| formula | case | theory | remark | defect formation enthalpy ΔH<sub>f</sub> [eV] |
|---|---|---|---|---|
| Heusler SnFe<sub>2</sub>Ti | neutral Sn-on-Ti antisite defect (Sn<sub>Ti</sub>), 32-atom simulation cell, with respect to the elemental phases | rSCAN | doubtful: it includes the strain energy of another functional's geometry | 2.72 |